First-principles data

Crystal	System	Method	Remark	Result
hexagonal La<sub>2</sub>O<sub>3</sub>	La vacancy defect, charge -2, spin 1/2, about Cs symmetry, nucleus: La with 7 O at 2.29 to 2.93 Å, 4.86 Å from the atom with the most spin	DD-PBE0 on HSE06 geometries	this charge is never the stable one; the state is in doubt	Voronoi spin population of the atom 0.011 electrons
shorted metal-ferroelectric-metal structure of Pca2_1 Hf<sub>0.5</sub>Zr<sub>0.5</sub>O<sub>2</sub>(001) with N-terminated NbN(111) as top and bottom electrodes	8 cation planes thick, ordered alloy, rock-salt NbN strained to fit the film, abrupt single-domain model, polarization counted from cubic fluorite, planes counted from the interface that the polarization points away from	r2SCAN+rVV10	not checked against measurements; an electrode reconstructed	layer-averaged cation Bader charge (cation layer 7) 2.67 e; layer-averaged cation Bader charge (cation layer 8) 2.60 e
InGaZnO<sub>4</sub> (amorphous, 6.9 surface OH per nm²)	surface O atom (bonded to H and Ga, and to Zr of the adsorbate; donating an H bond to O; 0.5 Å below the adsorbate-free surface's top heavy atom) beside reacted ZrCp(NMe2)3 (turned into C11H24N3Zr (with H from the slab, on Ga and O)), adsorption density 0.86 nm⁻²	HSE06 ΔSCF on r2SCAN+rVV10 geometries	its lab check passed, but had no case like this; one small patch, and a learned potential made the glass; the surface is metastable, as it has a lower form; other products may be lower	O 1s XPS peak position on a binding-energy scale zeroed at the adsorbate-free surface's vacuum level and calibrated with one measured line 536.59 eV; O 1s CLS relative to the substrate component 2.06 eV
the intermediate in the aqueous cleavage of the Si-Si bond of SiH2(OH)-SiH2BH3⁻ (a cluster model of boron-doped silicon) by F⁻	3 further explicit waters, etchant at 1 mol/L, associative path; at this point: adduct	ωB97M-V/SMD//B3LYP-D4	continuum solvation is poor at so high a charge	Si(central)–Si(leaving) Wiberg index 0.96; IAO partial charge of the central Si 0.83 e; IAO charge on the leaving Si 0.27 e; WBI(Si–F, new bond) 0.26
amorphous oxide of Ga and Zn in the atomic ratio 1:1	O atom (of a hydroxyl; neighbours Ga at 1.91 Å (which has 5 O), Zn at 1.97 Å (3 O); H at 0.970 Å; 0.97 Å from the defect) at interstitial H (charge -1; as a hydroxyl; nearest metals Ga at 2.4 Å, Zn at 2.4 Å, Zn at 2.7 Å, Zn at 3.1 Å and Zn at 3.2 Å)	HSE06 ΔSCF on r2SCAN geometries	a learned potential made the glass; metals trap two of the electrons, and in HSE06 such forms are almost never as stable as charge +1; includes a lasting rearrangement of the glass; without the cell's charged background, about 0.2 eV higher per unit of positive charge	O 1s XPS binding energy shift vs. the mean over O atoms in the defect-free film 1.21 eV
amorphous Ga-Zn oxide (Ga:Zn = 2:1)	O atom (bonded to 2 Ga and 2 Zn; 2.68 Å from the defect) at interstitial H (charge -1; as a hydroxyl; nearest metals Zn at 2.4 Å, Zn at 2.5 Å, Zn at 2.6 Å, Zn at 2.8 Å and Ga at 2.8 Å)	r²SCAN	such values missed their lab check; a learned potential made the glass; metals trap two of the electrons, and in HSE06 such forms are almost never as stable as charge +1; includes a lasting rearrangement of the glass	C_Q(¹⁷O) -3.72 MHz; electric field gradient asymmetry parameter 0.47
gaseous RhO(OH)	name: hydroxooxorhodium	r2SCAN-D4//ωB97X-D3(BJ)	the singlet is spin-contaminated, so the true gap is probably about twice this	ΔE<sub>elec</sub>(singlet − triplet) 0.13 eV
gaseous BCl3(AsH3)	name: (arsine)trichloroboron	ωB97X-D3(BJ)	-	zero-point vibrational energy (ZPVE) 0.905 eV; lowest harmonic wavenumber ν̃_min 109 cm^-1; highest harmonic vibrational frequency 2377 cm^-1
chlorine–lutetium neutral-atom pair in isolation	lowest electronic state found, unrestricted calculation	scalar-relativistic r2SCAN	-	⟨S²⟩ at 0.7 Å 0.00; ⟨S²⟩ at 0.8 Å 0.00; ⟨S²⟩ at 0.9 Å 2.00; ⟨S²⟩ at 1 Å 1.01; ⟨S²⟩ at 1.1 Å 2.43; ⟨S²⟩ at 1.2 Å 2.01
gas-phase reaction Rh(C5Me5)(cod) + H2 → RhH(cod) + C5Me5H	cod: 1,5-cyclooctadiene	ωB97M(2)//PBE0-D3(BJ)	not checked against measurements; the saddle lies below the separated products; oxidative addition wasn't searched	ΔH^‡ at 298 K for one step, referenced to isolated reactants 193.8 kJ/mol
gas-phase reaction SiCl3(CH2CH2CH3) + cyclo[NHSiH2NHSiH2] → SiCl2(CH2CH2CH3)(NHSiH2NHSiH2Cl)	second reactant: a molecular model of a silazane ring of two Si; surface modeled: silicon nitride	transition-state theory with Eckart tunneling on PW6B95-D3(BJ)//ωB97X-D3(BJ)	not checked against measurements; a structure keeps a stray imaginary mode; part of the path wasn't followed, so the barrier may be higher	log10(k<sub>∞</sub>/cm³ molecule⁻¹ s⁻¹) at 100 °C -20.1; log10(k<sub>∞</sub>/cm³ molecule⁻¹ s⁻¹) at 200 °C -19.2; log10(k<sub>∞</sub>/cm³ molecule⁻¹ s⁻¹) at 300 °C -18.7; log10(k<sub>∞</sub>/cm³ molecule⁻¹ s⁻¹) at 400 °C -18.2
gaseous Zr(NEtMe)	name: (ethylmethylamido)zirconium	binary-encounter-Bethe (BEB) theory on Hartree-Fock orbitals with an ωB97M-V threshold	not checked against measurements; Hartree-Fock's electronic state may differ from DFT's; a ground state's spin is unsure	maximum total electron-impact ionization cross section 16.4 Å²; energy of the electron-impact ionisation cross-section maximum 64 eV
CH3CCHC adsorbed on Ru(10-11)	-	r2SCAN+rVV10//rev-vdW-DF2	the same calculation in rev-vdW-DF2 missed its lab check	energy of formation from CH<sub>4</sub>(g) and H<sub>2</sub>(g) 2.85 eV
Pca2₁ HfO<sub>2</sub> with 3.12% Mg on cation sites, compensated by vacancies on 1.56% of O sites	(111)-oriented film at -1% epitaxial strain, biaxial, one Hf<sub>31</sub>MgO<sub>63</sub> special quasirandom structure, uniform switching through the t-phase	r²SCAN	not checked against measurements	polarization switching barrier 69.9 meV per formula unit; ΔE between final and initial polarization states, E<sub>final</sub> − E<sub>initial</sub>, with dopants kept on their original sites 11.0 meV per formula unit; switched charge density along c divided by two (P<sub>s</sub>) 50.1 μC/cm²
clean (110) facet of W	tetrakis(dimethylamido)hafnium adsorbed on a full inhibitor layer of hexafluoroacetylacetone (enol) (bound by Hhfac → C5HO2F6* + ½ H2; 2.0 per nm²), cell footprint 1.48 nm², gas pressure set to 10 Pa	transition-state theory on r2SCAN+rVV10	not checked against measurements; with estimated vibrations	log10(equilibrium coverage) of the molecularly adsorbed species at 250 °C, as a fraction of sites and with reactions neglected -5.7
reaction Si(CH3)2(N(C(CH3)(NCH3))(CH3))* → Me-amd* + Si(CH3)2* on Ni(111)	Me-amd: N,N'-dimethylacetamidinate	harmonic transition-state theory on RPBE//rev-vdW-DF2	-	base-10 logarithm of the forward reaction rate constant in s⁻¹ at 200 °C 10.8; base-10 logarithm of the forward reaction rate constant in s⁻¹ at 300 °C 11.2; base-10 logarithm of the forward reaction rate constant in s⁻¹ at 400 °C 11.5; log10 of the reverse rate constant in s⁻¹ at 300 °C, per site at unit coverages 7.3